First-principles data

formula	symmetry	method	result	experiment
TiSnO3	Pnma	GGA-PBE	theoretical least direct gap 1.17 eV	-
příbramite (CuSbSe2)	Pnma	r²SCAN+D4	formation energy -0.16 eV per atom	formation enthalpy = -98.5 kJ/mol, or -0.255 eV/atom (298 K, EMF)